crystal, space group, functional, remark, result
Nb₃Co₂Ga₃, P6̄2m, LDA, doubtful, formation energy -0.3 eV per atom
CuCNO, P6₃mc, M08-HX, -, calculated smallest direct gap 6.485 eV
In₂AlGaSe₄, Cm, PET-MAD-S 1.6 (machine-learned potential), -, formation energy -0.7 eV per atom
CsSiH₃, P2₁/m, LDA, -, elastic Debye temperature 180.8 K